Computed values

At the DFT-r2SCAN level, LiV3S6 (space group P-1, #2) shows a volume of 17.9 Å³ per atom.

According to DFT-PBE, Cs5GdO3Te (space group Cm, #8) has a magnetic moment of 0.70 μB per atom.